Computed values

formula, symmetry, case, method, remark, result
MgHf2C(11-20) surface, #160, 9.8 Å film, r2SCAN, -, density of states within about 0.2 eV of the Fermi energy 0.653 states/eV per atom
SrTl3(1 1 1) surface, #221, 14.1 Å film, r2SCAN, -, density of states within about 0.2 eV of the Fermi energy 0.553 states/eV per atom
CoNiCu2(11-20) surface, #166, 7.4 Å film, HSE06, "doubtful: the cells may be in different spin or electronic states, so their differences needn't come from the stated change", density of states within about 0.2 eV of the Fermi energy 0.248 states/eV per atom; spin polarisation of the electronic states near the Fermi level 8.87 %; highest spin magnetic moment among all atomic sites 2.129 μ_B
MnNiSn, #216, -, optB86b-vdW, -, density of states within about 0.2 eV of the Fermi energy 0.638 states/eV per atom; Fermi-surface average of vF 4.566 10⁵ m/s; spin polarisation of the electronic states near the Fermi level -4.61 %; highest spin magnetic moment among all atomic sites 3.357 μ_B
PdNiIn2, Fm-3m, "(110) surface, 9.0 Å film", TM, -, density of states within about 0.2 eV of the Fermi energy 0.481 states/eV per atom
MgScRhPd(1 1 0) surface, #216, 4.5 Å film, r2SCAN+SOC, -, density of states within about 0.2 eV of the Fermi energy 0.360 states/eV per atom
Cu2SnTe3(1 0 0) surface, #44, 8.6 Å film, TASK, -, density of states within about 0.2 eV of the Fermi energy 0.529 states/eV per atom
CaMgLa2(1 1 0) surface, #99, 10.4 Å film, HSE06, -, density of states within about 0.2 eV of the Fermi energy 0.936 states/eV per atom